TaNbC2 (tantalum niobium carbide) (P4/mmm, #123)
functional: DFT-PBEsol
electronic density of states near the Fermi level (within about 0.2 eV): 0.332 states/eV per atom
average Fermi velocity: 8.660 10⁵ m/s

Ta2PdS6 (tantalum palladium sulfide) (C2/m, #12), two-dimensional crystal, 2-layer-thick film
functional: DFT (LDA)
electronic density of states near the Fermi level (within about 0.2 eV): 0.145 states/eV per atom

cubic titanium(II) hydride (110), slab thickness = 6.2 Å
functional: DFT-PBEsol
electronic density of states near the Fermi level (within about 0.2 eV): 0.622 states/eV per atom

eta-AuSn4 (001) (Ccce, #68), slab thickness = 13.0 Å
functional: RPBE
electronic density of states near the Fermi level (within about 0.2 eV): 0.467 states/eV per atom

zirconium(IV) telluride (P-3m1, #164)
functional: WC
electronic density of states near the Fermi level (within about 0.2 eV): 0.337 states/eV per atom
average Fermi velocity: 5.614 10⁵ m/s

trisilver tetroxide (010) (P21/c, #14), slab thickness = 4.6 Å
functional: DFT-PBEsol
electronic density of states near the Fermi level (within about 0.2 eV): 0.863 states/eV per atom

germanium (0001) (P63/mmc, #194), slab thickness = 17.4 Å
functional: r2SCAN+SOC
electronic density of states near the Fermi level (within about 0.2 eV): 0.362 states/eV per atom

Hf5ZrN6 (hafnium zirconium nitride) (C2/m, #12), (100)-oriented surface, slab thickness = 6.8 Å
functional: DFT-PBEsol
electronic density of states near the Fermi level (within about 0.2 eV): 0.348 states/eV per atom

TiGeSi (Fdd2), (100) surface, 6.1 Å film
functional: DFT-PBE
electronic density of states near the Fermi level (within about 0.2 eV): 0.742 states/eV per atom

1T-vanadium(IV) telluride (P-3m1, #164), two-dimensional crystal, 5-layer-thick film
functional: DFT (LDA)
electronic density of states near the Fermi level (within about 0.2 eV): 0.869 states/eV per atom
highest spin moment of any atom: 0.000 μB

Ta2WMo2 intermetallic (Fmmm, #69), (010)-oriented surface, slab thickness = 6.8 Å
functional: DFT-PBEsol
electronic density of states near the Fermi level (within about 0.2 eV): 0.967 states/eV per atom

LaNiSi (lanthanum nickel silicide) (I41md, #109)
functional: RPBE
electronic density of states near the Fermi level (within about 0.2 eV): 0.765 states/eV per atom

Nb2Mn intermetallic, (0001)-oriented film, roughly 11 Å in thickness, a {111} face of the cubic parent, outermost niobium substituted with titanium
functional: DFT-PBEsol
electronic density of states near the Fermi level (within about 0.2 eV): 1.216 states/eV per atom
highest spin moment of any atom: 0.000 μB

LaFeSi, (100) film, about 8 Å thick (on the ordered crystal's own axes), with Ce for the outermost La
functional: PW91
remark: doubtful
electronic density of states near the Fermi level (within about 0.2 eV): 1.058 states/eV per atom

L10 NiCu (110) (P4/mmm, #123), slab thickness = 14.0 Å
functional: DFT-r2SCAN
electronic density of states near the Fermi level (within about 0.2 eV): 1.290 states/eV per atom

IrNiSi2 (iridium nickel silicide) (Pmn21, #31), (100)-oriented surface, slab thickness = 3.5 Å
functional: DFT (LDA)
electronic density of states near the Fermi level (within about 0.2 eV): 0.708 states/eV per atom

NbVAsP (Imm2, #44)
functional: DFT-PBE
electronic density of states near the Fermi level (within about 0.2 eV): 0.331 states/eV per atom

FeB-type HfSi (Pnma), (100) surface, 10.2 Å film
functional: r2SCAN+rVV10
electronic density of states near the Fermi level (within about 0.2 eV): 0.505 states/eV per atom

NbWGe2Si2 (010) (Cm, #8), slab thickness = 8.2 Å
functional: rev-vdW-DF2
electronic density of states near the Fermi level (within about 0.2 eV): 0.601 states/eV per atom

rutile vanadium(IV) oxide (100), slab thickness = 4.5 Å
functional: DFT-PBEsol
electronic density of states near the Fermi level (within about 0.2 eV): 0.391 states/eV per atom
electron spin polarization in an energy window around EF: 97.07 %
highest spin moment of any atom: 0.757 μB

WMoSi4 (tungsten molybdenum silicide), (100)-oriented film, ~8 Å thick ({001} of the parent tetragonal lattice)
functional: PW91
electronic density of states near the Fermi level (within about 0.2 eV): 0.548 states/eV per atom

elemental rhodium, (0001)-oriented film, approximately 11 Å thick, with Pd on the outermost Rh sites
functional: DFT-PBEsol
electronic density of states near the Fermi level (within about 0.2 eV): 1.925 states/eV per atom

Bi2Te3-type indium sesquitelluride (R-3m, #166), two-dimensional crystal, 3-layer-thick film
functional: r2SCAN+D4
electronic density of states near the Fermi level (within about 0.2 eV): 0.258 states/eV per atom

BaGe5 (barium germanide) (Imma, #74), (110)-oriented surface, slab thickness = 6.3 Å
functional: rSCAN
electronic density of states near the Fermi level (within about 0.2 eV): 0.231 states/eV per atom